Simulation summary

Task: estimate the HISS result for substitutional F at the O site in low-density amorphous InGaZnO₄ (ρ = 5.53 g/cm³) (O site with d(O–Ga) = 1.90 Å and d(O–In) = 2.25, 2.25, 2.32 Å in the defect-free cell, εF at CBM, μ = ½E(F₂) and ½E(O₂)) (remark: a learned potential made the glass; not checked against measurements; one site in one model).
Answer: formation energy (charge +1) -0.88 eV

Task: estimate the RPBE//rev-vdW-DF2 result for SiCl_ads on molybdenum (111) (remark: the same calculation in rev-vdW-DF2 missed its lab check).
Answer: formation energy (against SiH4(g), HCl(g) and H2(g)) -2.29 eV

Task: estimate the rev-vdW-DF2 result for SiH₃ on Si-precovered (16.1 nm⁻²), Si-terminated CoSi₂(111) (slab area 1.12 × 10⁻¹⁴ cm² per cell) (remark: this method missed its lab check on clean surfaces).
Answer: formation energy (against SiH4(g) and H2(g)) -0.71 eV and change in adsorption energy from the clean surface (positive if weaker) 0.17 eV

Task: estimate the HSE06 result for N on O's site in amorphous In-Ga-Zn oxide (In:Ga:Zn = 2:1:2) (at an O site originally bonded to Ga at 1.80 Å, Zn at 1.96 Å, In at 2.10 Å, Fermi level at the conduction band minimum, against ½N2 and ½O2) (remark: a learned potential made the glass; not checked against measurements, and a related check on crystals missed; a single hole may be bound too weakly; one site in one model).
Answer: formation energy (charge 0) 4.72 eV